We ran HSE06-D3(BJ)//r²SCAN+rVV10 with a ωB97M-V cluster correction on the reaction AsH2C(CH3)3(g) → AsHC(CH3)3* + H* (dissociative adsorption) at the two atoms of the upper terrace's last dimer (bare Si and bare Si) on otherwise H-terminated Si(001)-(2×1) with rebonded SB steps (4.73 nm² slab cell) (remark: not checked against measurements) and found that its adsorption energy before reaction (negative if bound) is -1.31 eV and its reaction energy (from the separated reactants to the product) is -2.73 eV.
When the reaction O-MoOCl3* + NH3 → O-MoOCl2(NH2)* + HCl (co-reactant's ligand exchange; following O-H* + MoOCl4 → O-MoOCl3* + HCl; the grafted Mo is bonded to one O of the surface) on α-cristobalite SiO2(101) with 4.9 single silanols per nm² (1.63 nm² cell) is calculated with r²SCAN+rVV10 (remark: not checked against measurements), the adsorption energy before reaction (negative if bound) is -1.12 eV, the reaction energy (from the separated reactants to the separated products) is 0.68 eV and the reaction energy (from the separated reactants to the separated products, at the best site found) is 0.27 eV.